First-principles data

1. SrAl2 [Imma]: the RPA on formation and cohesion (on PBEsol's orbitals) cohesive energy E<sub>coh</sub> from ACFDT-RPA 2.96 eV/atom, formation energy in the random phase approximation -0.32 eV/atom
2. LaSc3S6 [C2/m]: DFT (r2SCAN) computed E<sub>g</sub> (direct) 2.30 eV
3. InMn<sub>3</sub>O<sub>5</sub> [R3m], double counting: following, kelvin: 600: PBEsol+DMFT at 600 K, paramagnetic PM-phase electronic gap within DMFT 0.9 eV, DMFT long-time local moment along one axis in the paramagnetic state, maximum over sites 4.8 μB, largest single-axis instantaneous local moment from dynamical mean-field theory 4.84 μB
4. cubic double perovskite MoCaBa<sub>2</sub>O<sub>6</sub>: DFT (r2SCAN) bulk elastic modulus 123 GPa